Computed values

We ran r²SCAN on HoTlF6 [#148] and found that its ab-plane hole mass is 1.8 m0 and its m*_h,∥c is 1.6 m0.
We ran r2SCAN+U on CrCaO2I [#12] and found that its net magnetic moment μ is 0.0 Bohr magnetons per atom.
When C12H24Cl2CuMn2N4O8 [P-1] is calculated with r2SCAN+rVV10, the hole effective density of states (Nv) at room temperature is 1.5e+21 per cm³, the energy offset ΔE to the next same-spin valence band is 0.71 eV and the E_VBM − E_VBM(opposite spin) is 0.00 eV.
We ran r2SCAN+rVV10 on Tb7CoI12 [R-3] and found that its Bader partial charge averaged over Tb sites is 1.58 e, its Bader partial charge averaged over Co sites is -2.73 e and its Bader partial charge averaged over I sites is -0.69 e.
We ran r2SCAN+rVV10 on LaAtCl2 [#11] and found that its formation enthalpy is -2.4 eV/atom.
When RhSc3Si3 [#12] is calculated with r²SCAN, the incompressibility is 122 GPa.
When Li2PtO6H6 [#14] is calculated with r²SCAN, the energy above hull (E_hull) is 0.0 meV per atom, the atomization energy per atom is 3.90 eV/atom, the density is 4.25 g cm⁻³ and the ΔE_f with SOC is -1.247 eV/atom.
When PuK6O6 [#148] is calculated with r²SCAN, the volume per atom is 19 Å³ per atom.
We ran r2SCAN+rVV10 shifted to the HSE06 gap on Sr4PSe2Cl [I4/mmm] and found that its n_∞ is 2.25, its electronic dielectric constant is 5.05, its 589 nm refractive index is 2.53, its long-wavelength Δn is 0.035, its Δn(589 nm) is 0.203 and its direct optical absorption onset E_onset at 1 μm⁻¹ is 2.08 eV.
When Ca3TeO6 [R-3] is calculated with r2SCAN shifted to the HSE06 gap, the direct optical absorption onset E_onset at 1 μm⁻¹ is 6.00 eV, the calculated absorption onset energy minus bandgap is 0.55 eV, the direct optical absorption onset E_onset at 10 μm⁻¹ is 6.32 eV, the direct contribution to the absorption coefficient at 589 nm is 0.00 per μm and the ideal solar cell efficiency for a 0.5 μm thick absorber with direct absorption only is 0.0 %.
When NiSiTe [Pca21] is calculated with r²SCAN, the nearest-neighbour Ni–Si distance is 2.35 Å and the nearest-neighbour Ni–Te distance is 2.56 Å.
When SnMgLa2N [#123] is calculated with r²SCAN, the abs(C_Q) for N is 2.41 MHz and the highest-frequency N NQR line is 1.81 MHz.
When HfTlKF6 [#163] is calculated with r²SCAN, the formation enthalpy is -3.4 eV/atom.
When Zn3Sc [#63] is calculated with r²SCAN, the Sc 3d PDOS per atom integrated over occupied states is 2.2, the occupied Sc 3d band centre relative to E_F is -1.56 eV, the Zn 3d PDOS per atom integrated over occupied states is 10 and the occupied Zn 3d band centre relative to E_F is -7.38 eV.
We ran HSE on TaMnO5 [#62] and found that its calculated E_g^dir is 2.89 eV and its bandgap calculated with spin–orbit coupling (SOC) is 2.84 eV.
We ran r2SCAN+rVV10 on La3GeN [#221] and found that its elastic shear modulus is 44.5 GPa, its Young's modulus E is 113 GPa, its lateral contraction ratio ν is 0.26, its density is 6.67 g cm⁻³, its bulk modulus is 79.2 GPa and its universal elastic anisotropy (A_U) is 0.37.